When Fe2Co5 (C2/m) is calculated with DFT-r2SCAN, the E_surf for the lowest-energy termination of the most easily formed face is 2.43 J/m^2 and the electron work function for the energetically most favorable surface orientation and termination is 4.82 eV.
When Ag₁₆CuHg₈Sn₇Se₈S₂₄ (Cm, No. 8) is calculated with r2SCAN+rVV10, the formation energy is -0.25 eV per atom.
We ran DFT-HSE06 on KYSiS4 (P21) and found that its mean atomic volume is 25.2 Å³/atom.
When Sr2Ag2Sn3 (Cmcm) is calculated with r2SCAN+rVV10, the theoretical energy gap is 0.00 eV.